[LDA] Cu8In (1 0 0) (space group I4/mmm), film 3.9 angstroms in thickness (remark: doubtful: it includes the strain energy of another functional's geometry): specific surface energy = 2.31 J m-2
[HSE06] Mg2HfZn3 (space group P4/mmm), (101) surface, 12.0 Å film (remark: doubtful: it includes the strain energy of another functional's geometry): specific surface energy = 1.25 J m-2
[HSE06] Ca3PbH2 (space group Cmcm), (110) surface, 20.8 Å film (remark: doubtful: it includes the strain energy of another functional's geometry): specific surface energy = 0.85 J m-2
[rSCAN] wurtzite-derived BeSiN2 (0 1 0), film 5.7 angstroms in thickness (remark: doubtful: it includes the strain energy of another functional's geometry): specific surface energy = 2.45 J m-2